{"compound": "amorphous InGaZnO4 (cooled at 3 K/ps)", "system": "Ga atom (bonded to 5 O; to 4 O without the defect; 3.25 Å from the defect) at an O vacancy holding one H (charge -1; as H on metal; the missing O was bonded to 2 In and 1 Zn; nearest metals Zn at 1.4 Å, Ga at 1.5 Å, In at 2.4 Å, Zn at 2.9 Å and Zn at 3.5 Å)", "method": "r2SCAN meta-GGA", "remark": "not checked against measurements; a learned potential made the glass; metals trap two of the electrons, and in HSE06 such forms are almost never as stable as charge +1; without the cell's charged background, about 0.2 eV higher per unit of positive charge; with the core hole its sign may differ", "Ga 1s BE shift (initial state only) vs. mean Ga BE of the defect-free film [eV]": 0.21, "Ga 1s binding energy shift in the initial-state approximation, relative to the same atom without the defect [eV]": 0.21}
{"compound": "α-cristobalite SiO2(101) with 4.9 single silanols per nm²", "system": "reaction O-Hf(C5H5)(NMe2)2* + H2O2 → O-Hf(C5H5)(NMe2)(OOH)* + HNMe2 (co-reactant's ligand exchange; following O-H* + HfCp(NMe2)3 → O-Hf(C5H5)(NMe2)2* + HNMe2; the grafted Hf is bonded to one O of the surface), 1.63 nm² cell", "method": "ωB97M-V//r2SCAN+rVV10", "remark": "not checked against measurements", "adsorption energy prior to reaction, negative for binding [eV]": -0.71, "ΔE_rxn from the separated reactants to the separated products [eV]": -0.56, "reaction energy ΔE, separated reactants → separated products, at the most favorable site found [eV]": -0.87, "energy of the adsorbed products relative to the separated reactants, before desorption [eV]": -1.27, "energy cost of desorbing the gaseous product from the surface [eV]": 0.72}
{"compound": "diamond cubic silicon", "system": "substitutional iodine, defect charge +1, carrier-phonon scattering not included", "method": "PBEsol (partly with r2SCAN force constants) + T-matrix and Boltzmann transport", "remark": "the same calculation in r2SCAN missed its lab check on dopants that give free carriers; rough, as its electronic state depends on the k-points", "kL (300 K, defect conc. 1e17 cm⁻³) [W/m·K]": 130, "lattice thermal conductivity at 300 K for a defect concentration of 1 × 10¹⁸ cm⁻³ [W/m·K]": 122, "lattice thermal conductivity at 300 K for a defect concentration of 1 × 10¹⁹ cm⁻³ [W/m·K]": 94.3, "lattice thermal conductivity κL (300 K, 1e20 defects/cm³) [W/m·K]": 46.5}
{"compound": "beta-silicon nitride", "system": "carbon–hydrogen complex (C_{Si}–H_{i}), charge +1, C1 symmetry, atom: the defect's C, with 3 N as neighbours", "method": "r2SCAN meta-GGA", "highest local vibrational mode (LVM) frequency with only this atom allowed to move [cm⁻¹]": 1098, "ν̃_E (intermediate-stiffness axis, all other atoms fixed) [cm⁻¹]": 1016, "single-atom vibrational frequency in the softest direction with all other atoms frozen [cm⁻¹]": 665}
{"compound": "amorphous mixed oxide of indium, gallium and zinc in the atomic proportions 3:2:1", "system": "In atom (bonded to 5 O at 2.00 to 2.20 Å), undefected host, quenched structure no. 1", "method": "LAK on r2SCAN geometries", "remark": "such values missed their lab check, which had only other elements; a learned potential made the glass", "C_Q(¹¹⁵In) [MHz]": -147}
{"compound": "cubic Cu (copper)", "space_group": "Fm-3m", "system": "substitutional fluorine, supercell with 108 lattice sites", "method": "r2SCAN meta-GGA", "remark": "not checked against measurements", "energy gain relative to interstitial fluorine, with any replaced host atom returned to the bulk [eV]": 0.93}
{"compound": "electron ionization of gaseous SnH(SiH3) with neutral loss of SnH to leave SiH3⁺ and 2 free electrons", "method": "CCSD(T)//ωB97X-D3(BJ)", "remark": "not checked against measurements", "thermodynamic energy threshold E_thr at 0 K [eV]": 10.25}
{"compound": "amorphous mixed oxide of indium, gallium and zinc in the atomic proportions 4:2:3", "system": "O atom (bonded to 2 In and 2 Zn at 2.05 to 2.37 Å), undefected host, quenched structure no. 1", "method": "HSE06 on r2SCAN geometries", "remark": "such values missed their lab check; a learned potential made the glass", "C_Q (e²qQ/h) of ¹⁷O [MHz]": 1.97}
{"compound": "Si–Si bond-breaking reaction of NH2O⁻ with SiH3-SiH3, a cluster model for silicon, in water", "system": "3 further explicit waters, etchant at 1 mol/L", "method": "r2SCAN-D4/SMD//B3LYP-D4", "remark": "this method missed its lab check", "complexation free energy at 25 °C (reactant complex minus separated reactants) [kJ mol⁻¹]": 20.2, "Gibbs free energy of the product complex relative to the separated reactants at 25 °C [kJ mol⁻¹]": -66.0}
{"compound": "orthorhombic Al6Re", "space_group": "Cmcm", "system": "relaxed using the r2SCAN functional, b the shortest axis and c the longest", "method": "LAK + Boltzmann transport with a constant mean free path", "remark": "not checked against measurements", "transverse ordinary magnetoresistance Δρ/ρ0 (three-axis mean, B × mean free path = 100 T·nm) [%]": 1.2, "transverse ordinary magnetoresistance Δρ/ρ0 (three-axis mean, B × mean free path = 1000 T·nm) [%]": 27, "longitudinal orbital magnetoresistance Δρ/ρ at Bℓ = 100 T nm, averaged over three axes [%]": 0.51, "longitudinal orbital magnetoresistance Δρ/ρ at Bℓ = 1000 T nm, averaged over three axes [%]": 13}
{"compound": "the reaction CHCHO* → HCO* + CH* on Ru(0001)", "method": "rev-vdW-DF2", "remark": "this method missed its lab check", "activation energy from the adsorbed reactant [eV]": 0.44}
{"compound": "hydroxylated α-Al2O3(0001) termination with 15.3 μ-OH/nm²", "system": "C atom (in C4H12N2Zr; bonded to 3 H and N; one of 4 alike) of the adsorbed product of the step O-H* + O-Zr(NMe2)3* → (O)2Zr(NMe2)2* + HNMe2 (earlier: Zr(NMe2)4 binds at O-H and loses NMe2 as HNMe2), surface concentration Γ = 0.73 nm⁻²", "method": "HSE06 ΔSCF on r2SCAN+rVV10 geometries", "remark": "not checked against measurements; the product may have lower forms", "C 1s CLS (reference: C coordinated to 3 H and 1 N in a free Zr(NMe2)4 molecule) [eV]": -1.21}
{"compound": "formation of SiH3SiH2SiH2* and HF* from Si3H8* and F* on the Si-terminated (011) facet of MnP-type RhSi (b < a < c setting)", "method": "harmonic transition-state theory on rev-vdW-DF2", "remark": "this method missed its lab check on barriers; only an estimate, as no saddle converged", "common logarithm of the rate constant of the forward reaction in s⁻¹ per site, at 200 °C and unit coverages": -1.3, "common logarithm of the rate constant of the forward reaction in s⁻¹ per site, at 300 °C and unit coverages": 1.4, "common logarithm of the rate constant of the forward reaction in s⁻¹ per site, at 400 °C and unit coverages": 3.2, "common logarithm of the rate constant of the back reaction in s⁻¹ per site, at 300 °C and unit coverages": 4.1}
{"compound": "pristine (100) surface of TiN", "system": "reaction WCl5 → WCl4* + Cl* at a full inhibitor layer of aniline (bound by aniline → C6H6N* + ½ H2; 4.5 per nm²), less one molecule per cell,, cell footprint 1.78 nm², gas pressure set to 10 Pa", "method": "transition-state theory on optB88-vdW//r2SCAN+rVV10", "remark": "not checked against measurements; from a constrained structure, not a true saddle; with estimated vibrations", "log10 of the rate constant of the reverse reaction in s⁻¹ at 400 °C": 4.5, "log10 of the reaction probability per impingement at T = 400 °C": 0.0}
{"compound": "zinc-blende Ge0.5Si0.5", "system": "hydrogen interstitial, ordered model, q = +1, n_def = 1×10²⁰ cm⁻³, without phonon-carrier scattering", "method": "PBEsol (partly with r2SCAN force constants) + T-matrix and Boltzmann transport", "remark": "the same calculation in r2SCAN missed its lab check on dopants that give free carriers; the real, disordered material conducts heat much less well; rough, as an atom is too loosely held to be harmonic", "LTC at 300 K with a 20 nm boundary MFP [W/m·K]": 8.34, "LTC at 300 K with a 100 nm boundary MFP [W/m·K]": 18.9, "LTC at 300 K with a 1000 nm boundary MFP [W/m·K]": 37.0}
{"compound": "GeH4/m-HfO2(-111), hydroxylated (terminal OH: 2.3 nm⁻², bridging OH: 2.3 nm⁻², H2O: 2.3 nm⁻²)", "system": "molecular adsorbate, areal density 0.76 nm⁻²", "method": "r2SCAN+rVV10", "remark": "not checked against measurements", "E_slab+ads − E_slab − E_ads,free [eV]": -0.38}